Simulation summary

r2SCAN predicts that YMg (Pm-3m, no. 221) (cell parameters taken from YZn) has a N(E) within ~0.2 eV of EF of 1.028 states/eV per atom and a ⟨vF⟩ of 3.359 10⁵ m/s.
PBE+D3(BJ) predicts that hafnium(IV) selenide (P-3m1, no. 164) (at a pressure of 2 GPa) has a lattice constant a of 3.677 angstrom, a cell length c of 5.913 angstrom, a ρ_calc of 8.068 g/cm^3, a mean distance to the closest neighbouring atom of 2.656 angstrom and a mean Hf-site bond distance (CN = 6) of 2.656 angstrom. Experimentally, HfSe2 (P-3m1) at ambient pressure has a density of 7.46 g/cm³. Experimentally, HfSe2 (octahedral coordination, P-3m1) at ambient pressure has a = 3.748, c = 6.159 Å.
SevenNet-l3i5 (machine-learned potential) predicts that BaSrHf₂S₆ (P-6m2, no. 187) has a mean atomic volume of 25.2 Å^3/atom.
PBEsol gives iridium monosilicide (P2₁3, no. 198) (cell parameters taken from CoSi) a N(E) within ~0.2 eV of EF of 0.062 states/eV per atom.
PBE+U predicts that Mn₄FeGaO₇ (P6₃/mmc, no. 194) has a mean atomic volume of 12.8 Å^3/atom.
PBEsol predicts that InAl₃N₃As (P3m1, no. 156) ((0001) plane strained biaxially by +2%) has a strain perpendicular to the (0001) plane of -1.487 %.
PET-MAD-S 1.6+D3(BJ) (machine-learned potential) gives AuGaF4 (Cmmm) (remark: without LO-TO splitting) a highest optical phonon frequency at Γ of 573 cm⁻¹.
PET-MAD-S 1.6 (machine-learned potential) gives scandium monoselenide (Fm-3m, no. 225) (cell parameters taken from ScS) (remark: without LO-TO splitting) a highest optical phonon frequency at Γ of 319 cm⁻¹.
LAK predicts that KLaNbTiO₆ (F-43m, no. 216) has a N(E) within ~0.2 eV of EF of 0.232 states/eV per atom.
rSCAN predicts that a sheet of SnS2 (+3% biaxial strain in its plane) has a CBM depth below vacuum of 5.37 eV.
RPBE predicts that MnSnSe₃ (R3, no. 146) (FM spin arrangement) has a magnetic moment per atom of 0.70 μ_B/atom.
r2SCAN+D3(BJ)-ATM predicts that LaLuAl₂O₆ (P4/mmm, no. 123) has a lowest ω_opt(Γ) (< 0 if imaginary) of -95.70 cm⁻¹.
PBE+D3 predicts that Li₃AgCl₃Br (I4mm, no. 107) (+1% uniaxial strain parallel to [110]) has a mean atomic volume of 19.3 Å^3/atom.
PET-OMat-S (machine-learned potential) predicts that Mg3NH3 (Pm-3m) (remark: without LO-TO splitting) has a highest optical phonon frequency at Γ of 1002 cm⁻¹.
PBEsol predicts that a sheet of CuSnO2 (+2.4% biaxial strain in its plane) has a mean distance to the closest neighbouring atom of 2.032 angstrom, a vertical height h between the lowest and highest atoms of 1.443 angstrom, a shortest bond length from O to its first coordination sphere of 1.959 angstrom and a maximum first-shell O–neighbour separation r_max of 1.959 angstrom.
PBEsol predicts that PdCuCoSn (P3m1) has a ⟨vF⟩ of 1.636 10⁵ m/s, a direction-averaged Drude plasma frequency of 1.757 eV, an ωp (basal plane) of 1.672 eV, a c-axis Drude plasma frequency of 1.916 eV, a direction-averaged ρλ of 37.54 10⁻¹⁶ Ω m² and a basal-plane ρλ of 40.69 10⁻¹⁶ Ω m².
PBE predicts that sodium tetraselenophosphate (I-43m, no. 217) (cell parameters taken from Na₃SbSe₄) has a calculated direct gap Eg,dir of 1.308 eV.
PBEsol predicts that a two-dimensional structure of tungsten(IV) sulfide (under an in-plane biaxial strain of +4.8%) has an ionization potential of 5.51 eV.
PBE predicts that L12 Fe₃Pt (remark: doubtful) has a ⟨vF⟩ of 3.010 10⁵ m/s.
PET-OMat-S (machine-learned potential) gives Sn₂CO₆ (C222, no. 21) (at a pressure of 3 GPa) a mean atomic volume of 16.0 Å^3/atom.
r2SCAN predicts that MnSe₂O₆ (P2₁/c, no. 14) (+3% uniaxial strain parallel to [001]) has a magnetic moment per atom of 0.33 μ_B/atom.
PBEsol gives ZrGeSiO₆ (P2, no. 3) a mean atomic volume of 18.3 Å^3/atom.
SevenNet-0 (machine-learned potential) predicts that ZnHfO₃ (R3c, no. 161) has a mean atomic volume of 11.8 Å^3/atom.
r2SCAN gives diamond cubic elemental tin a Poisson's ratio νH in the Hill approximation of 0.256, an empirically predicted hardness HV of 3.783 GPa, a polycrystalline longitudinal sound velocity of 3.701 km s⁻¹, a polycrystalline transverse sound velocity of 2.121 km s⁻¹ and a θD^el of 213.6 K. In experiments on it, the Debye temperature is 210 K (gray). In experiments on Sn (I41/amd), the longitudinal speed of sound is 3.32 km/s (298 K, rolled) and the transverse speed of sound is 1.67 km/s (293 K, isotropic solid). In experiments on Sn (body-centred tetragonal, I41/amd), the Knoop hardness is 7 kgf/mm². In experiments on Sn (tetragonal, I41/amd), the Poisson's ratio is 0.33 (298 K).